Computed values

At the r²SCAN+rVV10 level, tetragonal Sr4GaP4 (P42/nmc) shows an unscreened Drude plasma frequency ħω_p of 1.73 eV, a lowest of the three principal unscreened plasma energies of 1.62 eV, a lowest plasmon energy of 13.35 eV, a percentage of solar radiation absorbed by an opaque slab of 75 %, a visible light transmission (VLT) through a 10 nm film of 66 % and a width of the hyperbolic frequency range of 0.00 eV.

At the DFT-r2SCAN level, tetragonal Ca2Ag4Zn3Al (P-4m2) shows an unscreened Drude plasma frequency ħω_p of 5.80 eV, a lowest of the three principal unscreened plasma energies of 4.79 eV, a lowest plasmon energy of 8.78 eV, a Q_LSP (−ε′/ε″) at 633 nm of 2.2, a percentage of solar radiation absorbed by an opaque slab of 18 % and a visible light transmission (VLT) through a 10 nm film of 40 %.

According to DFT-r2SCAN, orthorhombic YNi5Si2 (Immm) has an unscreened Drude plasma frequency ħω_p of 3.36 eV, a lowest of the three principal unscreened plasma energies of 2.93 eV, a lowest plasmon energy of 17.92 eV, a Q_LSP (−ε′/ε″) at 633 nm of 0.43, a percentage of solar radiation absorbed by an opaque slab of 38 % and a visible light transmission (VLT) through a 10 nm film of 29 %.

According to DFT-r2SCAN, tetragonal CaRhSi3 (I4mm) has an unscreened Drude plasma frequency ħω_p of 4.45 eV, a lowest of the three principal unscreened plasma energies of 4.28 eV, a lowest plasmon energy of 17.25 eV, a Q_LSP (−ε′/ε″) at 633 nm of 0.62, a percentage of solar radiation absorbed by an opaque slab of 38 % and a visible light transmission (VLT) through a 10 nm film of 34 %.

At the r²SCAN+rVV10 level, orthorhombic Y4SnSe2S (Imma) shows an unscreened Drude plasma frequency ħω_p of 3.46 eV, a lowest of the three principal unscreened plasma energies of 3.24 eV, a lowest plasmon energy of 16.08 eV, a percentage of solar radiation absorbed by an opaque slab of 56 %, a visible light transmission (VLT) through a 10 nm film of 48 % and a width of the hyperbolic frequency range of 0.00 eV.

At the DFT-r2SCAN level, monoclinic Ca3Pt2P4 (C2/m) shows an unscreened Drude plasma frequency ħω_p of 3.75 eV, a lowest of the three principal unscreened plasma energies of 1.82 eV, a lowest plasmon energy of 16.14 eV, a percentage of solar radiation absorbed by an opaque slab of 58 %, a visible light transmission (VLT) through a 10 nm film of 37 % and a width of the hyperbolic frequency range of 0.77 eV.

At the DFT-r2SCAN level, tetragonal SrAg2Sn2 (P4/nmm) shows an unscreened Drude plasma frequency ħω_p of 5.30 eV, a lowest of the three principal unscreened plasma energies of 4.67 eV, a lowest plasmon energy of 11.54 eV, a Q_LSP (−ε′/ε″) at 633 nm of 0.87, a percentage of solar radiation absorbed by an opaque slab of 36 % and a visible light transmission (VLT) through a 10 nm film of 53 %.

At the DFT-r2SCAN level, ZrIrPdZn (I-4m2) shows an unscreened Drude plasma frequency ħω_p of 4.82 eV, a lowest of the three principal unscreened plasma energies of 2.57 eV, a lowest plasmon energy of 14.32 eV, a percentage of solar radiation absorbed by an opaque slab of 42 %, a visible light transmission (VLT) through a 10 nm film of 21 % and a width of the hyperbolic frequency range of 0.10 eV.

At the DFT-r2SCAN level, orthorhombic Ca2RhB10 (Pbam) shows an unscreened Drude plasma frequency ħω_p of 3.09 eV, a lowest of the three principal unscreened plasma energies of 2.30 eV, a lowest plasmon energy of 18.01 eV, a percentage of solar radiation absorbed by an opaque slab of 60 %, a visible light transmission (VLT) through a 10 nm film of 35 % and a width of the hyperbolic frequency range of 0.00 eV.

According to DFT-r2SCAN, tetragonal EuMgGa3 (I-4m2) has an unscreened Drude plasma frequency ħω_p of 3.89 eV, a lowest of the three principal unscreened plasma energies of 2.97 eV, a lowest plasmon energy of 13.11 eV, a percentage of solar radiation absorbed by an opaque slab of 42 %, a visible light transmission (VLT) through a 10 nm film of 19 % and a width of the hyperbolic frequency range of 0.00 eV.

At the r²SCAN+rVV10 level, monoclinic SrPdPtBi2 (P21/m) shows an unscreened Drude plasma frequency ħω_p of 3.76 eV, a lowest of the three principal unscreened plasma energies of 2.36 eV, a lowest plasmon energy of 11.27 eV, a Q_LSP (−ε′/ε″) at 633 nm of 0.25, a percentage of solar radiation absorbed by an opaque slab of 42 % and a visible light transmission (VLT) through a 10 nm film of 39 %.

According to DFT-r2SCAN, NpB6 (Pm-3m) has an unscreened Drude plasma frequency ħω_p of 2.24 eV, a lowest plasmon energy of 18.57 eV, a percentage of solar radiation absorbed by an opaque slab of 54 %, a visible light transmission (VLT) through a 10 nm film of 39 % and a mean imaginary part of the interband dielectric function from 800 to 2500 nm of 24.